When Mn2PtAl (I-4m2) is calculated with r2SCAN meta-GGA, the magnetic moment per atom is 0.00 Bohr magnetons per atom.
Experiment gives CaF2 (CaF2 type, Fm-3m) a density of 3.18 g/cm³. Experiment gives CaF2 (Fm-3m) a cohesive energy of 1548 kJ/mol, or 5.348 eV per atom. We ran r2SCAN meta-GGA on CaF2 (P6_3/m) and found that its D_calc is 3.10 g/cm3, its decomposition energy ΔE_d (compound minus competing phases) is 157 meV/atom and its cohesive energy (E_coh) is 5.37 eV atom⁻¹.